DFT results

According to DFT-LDA, the (001) surface of Ta2RuSi2 (C2/m) (7.9 Å film) has a work function φ of 4.57 eV.

At the HSE12 level, an Al3Pd4Ti(11-20) slab (R-3m) (slab thickness = 4.3 Å) shows an average DOS within approximately ±0.2 eV of the Fermi level of 0.521 states/eV per atom.

At the r²SCAN level, the Ni_W defect in D019 Ir3W (substitution level 1/6) shows a substitution energy E_sub of 1.49 eV.

At the r²SCAN level, Ti3C2O (C2/m) shows a V/N of 10.0 Å³ per atom.